Calculated properties

* Ir(111) slab with a p(2×2) array of O adatoms in threefold fcc positions (¼ monolayer), Ta atom (in Cl4Ta; bonded to 4 Cl, and to O and 2 Ir of the surface) of reacted TaCl5 (split into Cl4Ta (on Ir and O) and Cl (on Ir)), adsorbed at a surface density of 0.98 × 10¹⁴ per cm²: r2SCAN+rVV10 (remark: other products may be lower) d_min(Ta–Cl) 2.30 Å, largest bond length d(Ta–Cl) 2.79 Å, Ta–O bond length to the surface 1.80 Å, smallest r(Ta–Ir) to a substrate atom 2.61 Å, maximum Ta–Ir bond distance to the substrate 3.06 Å, height along the surface normal, measured from the adsorbate-free slab's topmost heavy atom 1.1 Å